First-principles data

Formula	Case	Theory	Remark	Backward barrier from the surface-bound products [eV]
(110) surface of silicon with every outermost atom terminated by a single fluorine atom	etch step (*Si)SiF3 + *Si-F → *Si-*Si + SiF4(g) (SiF4 leaving, with a neighbour's F; once the site has reacted with 2 F2), 1.25 nm² slab model	rev-vdW-DF2//r²SCAN+rVV10	r2SCAN+rVV10 missed its lab check on barriers; a higher saddle may lie on the way; may include the relief of strain in an etched pit; the saddle covers only a later part of the step; the saddle covers only part of the step	2.31